DFT results

crystal	symmetry	method	result
Ag1 As2 La1	Pbcm	r2SCAN	occupied As 4s band center relative to the Fermi level -10.58 eV; number of electrons in occupied 4p states per As atom 3.7; occupied As 4p band center relative to the Fermi level -2.66 eV
As1 Sb2 Te1 Y4	P2/m	r²SCAN+rVV10	occupied Te 5p band center relative to the Fermi level -4.39 eV
Ba3 Sc1 Te8 Y3	R-3m	r²SCAN+rVV10	occupied Te 5s band center relative to the Fermi level -11.95 eV; number of electrons in occupied 5p states per Te atom 4.9; occupied Te 5p band center relative to the Fermi level -3.63 eV
As2 La1 Rh1	R-3m	r2SCAN	occupied As 4s band center relative to the Fermi level -11.51 eV; number of electrons in occupied 4p states per As atom 3.4; occupied As 4p band center relative to the Fermi level -3.74 eV
Cu2 P2 U1	P-3m1	r2SCAN	occupied P 3p band center relative to the Fermi level -3.58 eV
Cl7 Cr2 In3	C2/m	r²SCAN+U+rVV10	occupied Cl 3p band center relative to the Fermi level -4.59 eV
LaMgTe2	Amm2	r²SCAN+rVV10	occupied Te 5p band center relative to the Fermi level -3.27 eV
Nb3InBi5	P6/mmm	r²SCAN+rVV10	occupied Bi 6s band center relative to the Fermi level -11.17 eV; number of electrons in occupied 6p states per Bi atom 3.2; occupied Bi 6p band center relative to the Fermi level -2.94 eV